| Compound | Symmetry | Case | Functional | Formation enthalpy [eV/atom] | observed |
|---|---|---|---|---|---|
| NaBiCl4 | P2/c | - | r2SCAN meta-GGA | -1.48 | - |
| Pd6Au2Al | P42/mnm | - | r2SCAN meta-GGA | -0.32 | - |
| V2Cu3Sb4 | P63/mmc | no spin | r2SCAN meta-GGA | -0.08 | - |
| CePd5As | P4/mmm | - | r2SCAN meta-GGA | -0.63 | - |
| ScInTe3 | R3m | - | r2SCAN+rVV10 | -0.70 | - |
| CaZn2F6 | Pbcn | - | r2SCAN+rVV10 | -3.17 | - |
| TiFeSb | F-43m | - | r2SCAN meta-GGA | -0.36 | - |
| La8Sc7SbO24 | P-1 | - | HSE06 hybrid DFT | -3.47 | - |
| Ge2As2Te5 | P-3m1 | - | vdW-DF-cx | -0.05 | - |
| MoAs | P-6m2 | - | r2SCAN meta-GGA | -0.27 | - |
| BaPd4B | Pnma | - | MS2 | -0.43 | - |
| Li2Ti3O7 | P21/m | - | r2SCAN meta-GGA | -3.08 | - |
| Nd2NI3 | C2/m | - | HSE06+D3 | -1.66 | - |
| Ba6SnNb4O18 | R-3m | - | HSE06 hybrid DFT | -2.89 | - |
| ordered Mn3Ge0.5Si0.5 | P4/mmm | - | r2SCAN meta-GGA | -0.21 | - |
| SrAg6Ge2 | P4/mmm | - | r2SCAN meta-GGA | -0.17 | - |
| Na2SrSnSe4 | I-42m | - | HSE06+D3 | -1.25 | - |
| MnPd7 | Fm-3m | - | r2SCAN meta-GGA | -0.20 | - |
| ramsdellite TiO2 | - | - | r2SCAN+rVV10 | -3.32 | TiO2 (phase not stated): formation enthalpy = -939.7 kJ/mol, or -3.246 eV/atom (298.15 K) |
| B19 WIr | - | - | r2SCAN meta-GGA | -0.30 | - |
| HfTe5 | Cmcm | - | r2SCAN meta-GGA | -0.52 | - |
| MnAlSiO5 | Pnnm | - | r2SCAN+U | -2.88 | - |
| NaSr8Cu15O16 | C2/m | - | HSE06 hybrid DFT | -1.46 | - |
| YTe3 | Cmcm | - | rev-vdW-DF2 | -0.96 | - |
| FeNi4 | I4/m | - | r2SCAN meta-GGA | -0.06 | - |
| WC-type ZrTe | - | - | r2SCAN meta-GGA | -1.04 | - |
| LiAg7Zn16Al8O32 | I-42m | - | r2SCANh | -1.90 | - |
| Pr3CoC4 | C2/m | - | r2SCAN meta-GGA | -0.27 | - |
| PrScO3 | Pnma | - | r2SCAN meta-GGA | -3.79 | - |
| Mg15CrSi8O32 | C2/m | - | r2SCAN0 | -3.04 | - |
| SrZnBi2 | I4/mmm | - | revTPSS | -0.46 | - |
| Cu2GeTeS2 | Cc | - | r2SCAN+rVV10 | -0.26 | - |